Computed values

Compound & System & Functional & Remark & Result \\
\hline
low-cristobalite SiO$_2$ (101) facet terminated by single silanols at 4.9/nm² & N atom (in C6H15HfN2; bonded to 2 C and Hf) of the adsorbed product of the step O-Hf(NEtMe)3* → O-Hf(NEtMe)(NMeCHMe)* + HNEtMe (earlier: Hf(NEtMe)4 binds at O-H and loses NEtMe as HNEtMe), coverage 0.61 per nm² & PBEsol ΔSCF on r2SCAN+rVV10 geometries & not checked against measurements; the product may have lower forms & N 1s core-electron binding energy (CEBE) relative to that of N with 2 C and one Hf as bonded neighbors in the free TEMAH molecule -0.20 eV \\
β-Si$_3$N$_4$(0001) surface with 6.0 NH$_2$ and 6.0 NH groups per nm² & N atom (in F4H2NW; bonded to 2 H and W) of the adsorbed product of the step N-WF5* + NH3 → N-WF4(NH2)* + HF (earlier: WF6 binds at N-H and loses F as HF), coverage 0.67 per nm² & HSE06 ΔSCF on r2SCAN+rVV10 geometries & not checked against measurements; the product may have lower forms & N 1s XPS peak shift in binding energy, referenced to N with 3 bonded H neighbours in NH$_3$ vapour -3.38 eV \\